* SiO2 on Si(001) (model 2), regular Si-Si bond with added S (charge 0; 1.6 Å into the Si from the interface; nearest its centre are Si at 1.7 Å, Si at 1.7 Å and O at 2.1 Å) in a stack: PBEsol on HSE06 geometries (remark: atoms' shifts narrowly missed their lab check; one small model of the interface; the passivant doesn't stay bonded at the defect; the named bond stays whole, and another breaks) initial-state Si 2p BE with the defect minus that without it, for one atom 4.2 Å from the defect center 0.13 eV, defect-induced initial-state O 1s binding-energy shift averaged over 2 atoms 4.8 Å from the defect center -0.11 eV, initial-state Si 2p BE with the defect minus that without it, for one atom 5.0 Å from the defect center -0.08 eV, initial-state O 1s BE with the defect minus that without it, for one atom 5.1 Å from the defect center -0.05 eV, initial-state ΔBE(Si 2p) due to the defect (single atom, lower ΔBE of 2 site types 5.3 Å from defect center) -0.06 eV, defect-induced Si 2p XPS binding energy shift in the initial-state approximation for the one atom of the higher-valued of 2 types located 5.3 Å from the center of the defect 0.00 eV
* La-doped HfO2/SiO2 on Si(001), Si dangling bond (backed by two Si and one O) (charge -1; 0.2 Å into the Si from the Si/SiO2 interface at the channel's upper face; nearest its centre are Si at 0.0 Å, O at 1.7 Å and Si at 2.4 Å) in a stack: PBEsol on HSE06 geometries (remark: atoms' shifts narrowly missed their lab check; one small model of the interface) initial-state ΔBE(Si 2p) due to the defect (single atom, lower ΔBE of 2 site types 4.1 Å from defect center) -0.29 eV, defect-induced Si 2p XPS binding energy shift in the initial-state approximation for the one atom of the higher-valued of 2 types located 4.1 Å from the center of the defect -0.10 eV
* SiO2 on Si0.75Ge0.25(001) strained to Si, Si vacancy (charge -1; spin moment 1 μB; 4.8 Å into the Si0.75Ge0.25 from the interface; nearest its centre are Si at 1.8 Å, Ge at 2.0 Å and Si at 2.0 Å) in a stack: PBEsol on HSE06 geometries (remark: atoms' shifts narrowly missed their lab check; one small model of the interface; the alloy is an ordered stand-in) initial-state Si 2p BE with the defect minus that without it, for one atom 1.8 Å from the defect center 0.41 eV, initial-state Ge 2p BE with the defect minus that without it, for one atom 2.0 Å from the defect center -0.22 eV, initial-state Si 2p BE with the defect minus that without it, for one atom 2.0 Å from the defect center -0.59 eV, initial-state Si 2p BE with the defect minus that without it, for one atom 2.3 Å from the defect center -0.33 eV, initial-state Si 2p BE with the defect minus that without it, for one atom 3.2 Å from the defect center 0.00 eV, initial-state Si 2p BE with the defect minus that without it, for one atom 3.6 Å from the defect center 0.07 eV